First-principles data

When BeCdSe$_{2}$ in Pmn2$_{1}$ is calculated with DFT-r2SCAN, the average electron effective mass is 0.18 m₀.